Simulation summary

Task: estimate the rev-vdW-DF2//r²SCAN+rVV10 result for the reaction O-H* + Sn(OMe)4 → O-Sn(OMe)3* + MeOH (first ligand exchange) on hydroxylated wurtzite ZnO(0001) with 5.6 bridging OH/nm² (1.08 nm² slab cell) (remark: r2SCAN+rVV10 missed its lab check on barriers; the polar slab has an unscreened field).
Answer: transition-state energy (relative to the separated reactants) -2.20 eV and reverse barrier (from the adsorbed products) 0.07 eV

Q: What does TASK on r²SCAN geometries give for Ge-doped InGaZnO4 (R3m, 11.1% of Ga sites substituted, 1.4×10²¹ cm⁻³) (gallium and zinc occupying different crystal layers, neutral dopant superlattice, r2SCAN cell parameters of the undoped host, SOC excluded) (remark: the same calculation in HSE06 missed its lab check)?
A: The calculated change in the band gap on doping (between the host-like band edges) is -0.126 eV.

Q: What does transition-state theory on r²SCAN+rVV10 give for the reaction O-H* + Ru(EtCp)2 → O-Ru(EtCp)* + EtCpH (Ru(EtCp)2 = bis(ethylcyclopentadienyl)ruthenium) at a full inhibitor layer of bis(dimethylamino)dimethylsilane (bound by SiMe2(NMe2)2 + H* → SiC4H12N* + C2H7N; 3.1 per nm²) on amorphous Ta2O5 surface with an OH density of 4.7 nm⁻² (at a gas pressure of 10 Pa, in a 1.27 nm² simulation cell) (remark: not checked against measurements; from a constrained structure, not a true saddle; one patch of a glass that a learned potential made; the slab has a lower form; with estimated vibrations)?
A: The log10 of the prefactor of the reaction from the adsorbed state in s⁻¹ (250 °C) is 12.0 and the log10 of the rate constant of the reaction from the adsorbed state in s⁻¹ (250 °C) is -48.5.

Task: estimate the PBEsol result for the band of the Mo-O stretch of O bonded to Hf and Mo (the lower in wavenumber of 2 such; one mode per cell) at the reacting site after the step MoO2Cl2 → MoO2Cl* + Cl* on clean monoclinic HfO2(-111) surface (lateral cell size 1.3 nm²) (remark: not checked against measurements; the product may have lower forms).
Answer: infrared intensity (per cell, field normal to the surface) 19 km/mol